DFT results

Formula, Symmetry, Theory, E_form [eV atom⁻¹]
Ge2TeS, R3m, GGA-PBE, -0.12